Calculated properties

* P on Si's site near the interface of SiO2 on Si(001), 3.7 Å into the Si from interface 1: r2SCAN (remark: one site in one model; shallow levels aren't counted) stable charge state throughout the Si band gap 1 e
* O vacancy near an interface of the HfO2/SiO2/Si(001) stack, 4.5 Å into the amorphous HfO2 from interface 2, the first interface of SiO2 with HfO2, at a site bonded to 3 Hf: TASK (remark: one site in one model; shallow levels aren't counted; a lower structure may be missing) stable charge state throughout the Si band gap 2 e